{"compound": "Gd3NiAlS7", "space_group": "P6_3, No. 173", "method": "r2SCAN and HSE06", "frequency of the most intense IR-active phonon [cm-1]": 211, "integrated intensity of the strongest infrared absorption band [km/mol]": 869, "sum of IR intensities [km/mol]": 5434, "highest polar LO phonon frequency [cm-1]": 499}
{"compound": "Nb2CP MAX phase", "method": "r²SCAN", "plasma frequency along the a axis [eV]": 5.0, "plasma frequency ωp along c [eV]": 5.4}